First-principles data

PBEsol+DMFT at 600 K with a fixed double counting predicts that Ti7Co3Zn2C7 (P4/mmm) (double counting: fixed, bands: pbesol, kelvin: 600) has a magnetic ions' share of the states at the poorer edge of the gap by DMFT, taken as 0 if there is no gap or a wide band sets it of 0.00 %.